DFT results

Within B3LYP-D4/C-PCM with 12 explicit outer waters, aqueous [Mg(H3SiO4)(H2O)5]⁺ (octahedral, singlet, ligand bound by 1 O, protonated at O ×3; ligand, in any protonation state: silicate) is found to have an average Mg–O(ligand) bond length of 2.010 angstrom, a ⟨r(Mg–OH2)⟩ of 2.130 angstrom, a nHB donated to outer-shell waters of 11 and a number of hydrogen bonds accepted from outer-sphere water molecules of 5.